{"compound": "Nb3B4", "space_group": "Immm", "system": "J ⟂ [100] within the (011) surface plane, single crystal, Fuchs-Sondheimer-type diffuse surfaces with p = 0", "method": "r2SCAN + a Boltzmann size-effect model", "remark": "not checked against measurements; its bulk resistivity comes from a calculation that missed its lab check", "film resistivity ρ at t = 5 nm, T = 295 K [uOhm cm]": 23.3, "film resistivity ρ at t = 10 nm, T = 295 K [uOhm cm]": 17.4, "film resistivity ρ at t = 20 nm, T = 295 K [uOhm cm]": 14.2}
{"compound": "amorphous In-Ga oxide (In:Ga = 1:2)", "system": "O atom (bonded to 2 In and 1 Ga; 1.96 Å from the defect) at interstitial H (charge -1; as a hydroxyl; nearest metals Ga at 2.5 Å, Ga at 2.6 Å, In at 2.8 Å, In at 3.0 Å and In at 3.1 Å)", "method": "r²SCAN", "remark": "such values missed their lab check; a learned potential made the glass; metals trap two of the electrons, and in HSE06 such forms are almost never as stable as charge +1; includes a lasting rearrangement of the glass", "C_Q(¹⁷O) [MHz]": 5.41, "EFG tensor asymmetry": 0.44}
{"compound": "zincblende gallium monoarsenide", "system": "gold dopant on a gallium site, N↑ − N↓ equivalent to 3 μB at q = +1 and 2 μB at q = 0", "method": "HSE06", "remark": "the spin is unsure; one charge would lose its carrier to a band; such energies were too low in their lab check", "vertical photoluminescence energy for electron capture at charge +1 [eV]": 1.25, "optical ionization energy (vertical) for hole detrapping from charge +1 [eV]": 0.10}
{"compound": "Si–N bond cleavage by aqueous HF2⁻ in the silicon nitride cluster model Si(NH2)2(OH)-NHSiH3", "system": "4 extra explicit H2O, [etchant] = 1 M, associative pathway", "method": "ωB97M-V/C-PCM//B3LYP-D4", "remark": "this method missed its lab check; probably overstates the barrier, as another protonated group would leave first; ωB97M-V's Si-N barriers are far below those from measured etch rates", "largest free energy barrier at 25 °C measured from the reactants or any preceding minimum [kJ mol⁻¹]": 72.3, "lg(k/s⁻¹) per bond from Eyring theory at 25 °C and c(etchant) = 1 mol/L": 0.1}
{"compound": "amorphous InGaZnO4", "system": "O atom (bonded to 2 Ga and 1 Zn; 2.83 Å from the defect) at interstitial H (charge -1; as H on metal; nearest metals Ga at 1.7 Å, Zn at 1.7 Å, Zn at 2.7 Å, Ga at 3.3 Å and Ga at 3.3 Å)", "method": "LAK on r2SCAN geometries", "remark": "such values missed their lab check; a learned potential made the glass; usually not the lowest form at this charge; includes a lasting rearrangement of the glass", "C_Q(¹⁷O) [MHz]": 5.63}
{"compound": "dissociation of adsorbed CH3CH2OH to adsorbed CH3CH2O and H on Ir(111) with 3.1 preadsorbed acetylacetonate ligands per nm²", "system": "1.61 nm² cell, acac: acetylacetonate", "method": "optB88-vdW//rev-vdW-DF2", "remark": "the same calculation in rev-vdW-DF2 missed its lab check on clean surfaces' barriers; the layer has a lower arrangement that the search missed; the layer rearranges into a lower form than its reference; the search may have missed a lower arrangement of the layer", "intrinsic activation energy of the surface step, from the adsorbed reactant [eV]": 0.80}
{"compound": "Ru substituting for Al at the Al3Sc(111)/Ti-terminated TiN(111) coincidence interface", "system": "area per solute 0.87 nm², supercell with 1:4 surface cells, rotation angle 0°, in-plane strains in TiN of -3.4% and -3.4%", "method": "r²SCAN", "remark": "this method missed its lab check; an idealized interface, with no sites tried inside the TiN; the conductor would break within itself first", "solute-induced change in the work of separation per solute atom in the Rice-Wang model, solute on the Al3Sc side after fracture (negative = embrittling) [eV]": 0.15, "change in interfacial work of separation ΔW_sep per area, solute on the Al3Sc side after fracture [J/m²]": 0.03}
{"compound": "cubic boron monoarsenide", "space_group": "F-43m", "system": "antimony dopant on a boron site, N↑ − N↓ equivalent to 1 μB at q = +1 and 0 μB at q = 0", "method": "HISS", "remark": "other motions may carry the capture; such barriers missed their lab check, and real ones can be far lower", "Marcus activation energy for electron capture by the defect in charge state +1 [eV]": 0.08}